compound, case, theory, remark, result
Se in place of As or P at the interface of In0.5Ga0.5As on InP(001), 1.43×10¹⁴ per cm², DFT-r2SCAN, -, energy difference ΔE (P site in the bulk-like region of InP minus main interfacial site) 0.06 eV; energy at the P site in the sixth atomic layer of InP relative to the main interface site 0.05 eV; energy to move the impurity from the main interface site to the P site in the fourth atomic layer of InP 0.03 eV; energy at the P site in the second atomic layer of InP relative to the main interface site 0.00 eV; energy on the As site in the first atomic layer of In0.5Ga0.5As relative to the main interface site 0.03 eV; energy difference ΔE (As site in the bulk-like region of In0.5Ga0.5As minus main interfacial site) 0.00 eV
La(001) on C(111) (diamond structure), -, r2SCAN+rVV10 with HSE06 band edges, -, n-type Schottky barrier height 3.78 eV
"Ga0.9375Al0.0625As–In0.5Al0.125Ga0.375P heterointerface, pseudomorphic on GaAs(001)", -, HSE06 + SOC, -, conduction band lineup (second layer measured from the first layer) 0.199 eV; valence band lineup (first layer measured from the second layer) 0.505 eV; computed bandgap of the first layer 1.373 eV; computed bandgap of the second layer 2.077 eV
amorphous Si0.8Ti0.2O1.71N0.19 on GaN, -, DFT-r2SCAN, a learned potential made the glass, ρ (insulator) 2.420 g/cc; relative permittivity of the insulating film at optical frequencies 2.640